DFT results

| Compound | Space group | Case | Functional | Remark | Result |
|---|---|---|---|---|---|
| AuAl2 | Fm-3m | (100) surface, fluorite-type structure, 18.0 Å slab, with a stepped cut in a cell of 4.25 × 8.49 Å, for the Al atom 1.24 Å below the outermost atom | r2SCAN meta-GGA | - | partial charge from Bader analysis 1.84 e; d_min(Al-Au) 2.457 Å |
| RuAl | Pm3̄m, cubic | (100) face, 17.9 Å slab, cut between atomic planes 1.49 Å apart, with Ru outermost on one side and Al on the other, reconstructed in a cell of 4.22 × 4.22 Å, on the side cut with Al outermost, for the Ru atom 1.22 Å below the outermost atom | r2SCAN meta-GGA | r2SCAN probably overstates the clean faces' magnetism | partial charge from Bader analysis -2.63 e; d_min(Ru-Al) 2.437 Å; local magnetic moment 0.00 Bohr magnetons |
| ZnS | F4̄3m, cubic | (111) face, Zn atom 2.44 Å beneath the outermost atom on one side of a stepped slab, thickness 18.7 Å, in-plane cell 7.63 Å × 7.63 Å, cell angle 60° | r2SCAN meta-GGA | may depend on the slab's thickness | partial charge from Bader analysis 0.92 e; d_min(Zn-S) 2.34 Å |
| RuSi | Pm3̄m, cubic | (100) face, 17.5 Å slab model cleaved along a stepped path, 4.12 Å by 4.12 Å cell, Si atom 2.40 Å deeper than the atom nearest the vacuum | r2SCAN meta-GGA | r2SCAN probably overstates the clean faces' magnetism | partial charge from Bader analysis 1.00 e; d_min(Si-Ru) 2.394 Å |
| TiC | Fm3̄m, cubic | (311) face, 15.7 Å slab, cut between atomic planes 0.65 Å apart, with C outermost on one side and Ti on the other, reconstructed in a cell of 5.30 × 6.12 Å at 107°, on the side cut with Ti outermost, for the C atom 0.44 Å below the outermost atom | r2SCAN meta-GGA | may depend on the slab's thickness; r2SCAN probably overstates the clean faces' magnetism | partial charge from Bader analysis -1.83 e; d_min(C-Ti) 2.03 Å; local magnetic moment 0.04 Bohr magnetons |
| MgO | Fm-3m | (311) surface, 16.4 Å slab, with a stepped cut in a cell of 5.14 × 5.93 Å at 107°, for the Mg atom 1.19 Å below the outermost atom | r2SCAN meta-GGA | may depend on the slab's thickness | partial charge from Bader analysis 1.65 e; d_min(Mg-O) 2.005 Å |
| TiN | Fm-3m | (111) surface, 17.1 Å slab, with a stepped cut in a cell of 5.98 × 5.98 Å at 60°, on one of the slab's two faces, for the Ti atom 2.16 Å below the outermost atom | r2SCAN meta-GGA | r2SCAN probably overstates the clean faces' magnetism | partial charge from Bader analysis 1.62 e; d_min(Ti-N) 2.077 Å |
| PbS | Fm3̄m, cubic | (110) face, 16.9 Å slab model cleaved along a stepped path, 5.98 Å by 8.45 Å cell, S atom 1.88 Å deeper than the atom nearest the vacuum | r2SCAN meta-GGA | may depend on the slab's thickness | partial charge from Bader analysis -1.04 e; d_min(S-Pb) 2.726 Å |